[GGA-PBEsol] polar orthorhombic Hf₀.₅Zr₀.₅O₂ (space group Pca2_1) with 3.12% of the cations replaced by In and 3.12% by Ta, stress-free, one quasi-random Hf15Zr15InTaO64 cell: mean static dielectric constant at fixed strain = 24.4, ε_a at fixed strain (static, long axis) = 21.5, strain-clamped static dielectric constant ε_bb = 26.9, static dielectric constant parallel to the polarization axis c at constant strain = 24.8
[HSE06+D3(BJ)//r2SCAN+rVV10] Rh cluster (n = 4) deposited on α-cristobalite SiO₂(101) with 4.9 Q³ (single) silanols per nm², lowest form found, unreacted with the surface (remark: the same calculation in r2SCAN+rVV10 missed its lab check; may include a change of the surface itself; rests on an intact structure that is metastable against reacting with the surface): cluster binding energy per atom vs. separated adatoms on the surface (positive = bound) = 1.25 eV, mean adsorption energy per atom relative to free atoms (positive = exothermic) = 2.23 eV, E_2 + E_2 − E_N (adsorbed clusters, N the total number of atoms) = 2.93 eV
[r2SCAN+rVV10] monoclinic (P21/c) ZrO₂ with Nb on 3.12% of cation sites and N on 1.56% of anion sites, stress-free, one quasi-random Zr31NbO63N cell: volumetric mass density = 5.850 g/cm3, effective frequency of the polar lattice vibrations = 349 1/cm
[ωB97M-V/SMD//B3LYP-D4] Ge–Ge bond scission by HF₂⁻ in water for the germanium model cluster GeH(GeH₃)F–GeH₃, 3 further explicit waters, etchant at 1 mol/L, associative path (remark: this method missed its lab check): electronic energy of the entrance-channel complex relative to the separated-reactant asymptote = -29.8 kJ/mol, electronic energy of adduct IM1 with respect to the separated reactants = -40.5 kJ/mol, electronic energy of the second intermediate (bond cleaved, new group on the central atom) relative to the separated reactants = 68.5 kJ/mol, ΔE(TS3) vs. separated reactants (2 H transfers) = 100.8 kJ/mol, electronic energy change from the isolated reactants to the product complex = -53.8 kJ/mol
[optB88-vdW//rev-vdW-DF2] adlayer of acac on the Al/Ir-terminated IrAl(110) surface, 1.02 nm² cell, acac: acetylacetonate (remark: not checked against measurements; lies above a mixture of thinner and denser layers in rev-vdW-DF2): adsorbate formation energy, averaged over all adsorbates at 3.9/nm², with respect to CH₄(g), H₂O(g) and H₂(g) = 4.33 eV
[PBE0-D3(BJ)//ωB97X-D3(BJ)] gas-phase dissociation MoCp(OH)2 → Mo(OH)2 + Cp (remark: not checked against measurements; a ground state's spin is unsure): bond dissociation energy D_0 = 3.37 eV
[ωB97M-V//ωB97X-D3(BJ)] reactant complex of the gas-phase addition Ta((CH3)3CN)(N(CH3)2)3 + CH3OH → Ta((CH3)3CNH)(N(CH3)2)3(CH3O), singlet (remark: not checked against measurements): enthalpy relative to the separated reactants at 298 K = -28.6 kJ/mol
[r²SCAN] PtSi (space group Pnma, orthorhombic), freestanding 0.9-nm-thick (010)-oriented thin film, 5 atomic layers, 300 K, current along [001] (remark: not checked against measurements): G_ball/W (ΔE_F = -0.2 eV) = 3.29 G₀/nm, G_ball/W (ΔE_F = -0.1 eV) = 3.19 G₀/nm, G_ball/W (ΔE_F = +0.1 eV) = 3.01 G₀/nm, G_ball/W (ΔE_F = +0.2 eV) = 3.82 G₀/nm